Computed values

* Sc2Ni2Sn (P4/mbm), (100) facet, film 10.7 angstroms in thickness: PBE work function 3.24 eV
* Sr2CuO4, (001) film, about 12 Å thick (on the ordered crystal's own axes): PBEsol work function 3.83 eV